First-principles data

| Crystal | Space group | Case | Method | Remark | Result |
|---|---|---|---|---|---|
| ThTa2O7 | C2/m | - | DFT-r2SCAN | - | V/N 12.5 Å3/atom |
| NiV15Si8O56 | R3 | - | HSEsol | the magnetic order is undecided | site magnetic moment (max.) 2.04 μB; net magnetization 0.05 T |
| ordered Cd0.8Zn0.2S | R3m, rhombohedral | substitutional germanium on the sulfur site | r2SCAN, against HSE06's band edges | - | E_C − E_D 1.15 eV; acceptor level above the VBM 1.46 eV; distance of the deepest charge transition level from the closer band edge 1.05 eV |
| GeSiS3 | P21/c, monoclinic | - | r2SCAN+rVV10 | - | volumetric mass density 2.82 g/cm^3; formation energy with respect to competing phases 26 meV atom⁻¹; cohesive energy of the solid 4.17 eV per atom |
| Tl2Ba3O6 | I4/mmm, tetragonal | - | r2SCAN+rVV10 | - | heat of formation -2.01 eV per atom |
| Pt2Se3(0001) slab | R-3m, rhombohedral | - | vdW-DF-cx | - | workfunction 5.11 eV |
| perovskite-type CeRh3B(1 1 0) slab | - | - | r2SCAN+rVV10 | - | surface formation energy 2.23 J/m2 |
| La17MnSn6O36 | P1, triclinic | - | HSEsol | - | heat of formation -2.97 eV per atom |